Calculated properties

We ran GGA-PBE on rhombohedral In4AlN3Sb2 (space group R3m) and found that its density ρ is 6.317 g/cm³, its average nearest-neighbor distance ⟨d_NN⟩ is 2.354 Å, its a is 3.355 Å, its cell parameter along the c axis is 62.42 Å and its ⟨d⟩ from the Sb site to its 4 NNs is 3.269 Å. When B2 nickel monoaluminide is calculated with GGA-PBEsol, the density ρ is 6.065 g/cm³, the average nearest-neighbor distance ⟨d_NN⟩ is 2.479 Å, the a is 2.863 Å and the ⟨d⟩ from the Al site to its 12 NNs is 2.607 Å. In the lab, it shows a density of 5.86 g/cm³ and a = 2.882 Å (B2). We ran GGA-PBEsol on cubic Laves phase LaAl2 (space group Fd-3m) and found that its density ρ is 4.895 g/cm³, its average nearest-neighbor distance ⟨d_NN⟩ is 3.013 Å, its a is 8.059 Å and its ⟨d⟩ from the La site to its 16 NNs is 3.378 Å. In experiments on it, the density is 4.74 g/cm³ (X-ray density) and a = 8.16 Å (C15 (Cu2Mg type)). We ran rVV10 on hexagonal TiSe2 (titanium diselenide) (space group P6_3/mmc) and found that its density ρ is 4.969 g/cm³, its average nearest-neighbor distance ⟨d_NN⟩ is 2.608 Å, its a is 3.535 Å, its cell parameter along the c axis is 12.71 Å and its ⟨d⟩ from the Ti site to its 6 NNs is 2.608 Å. In the lab, TiSe2 (hexagonal, P-3m1) shows a density of 5.26 g/cm³.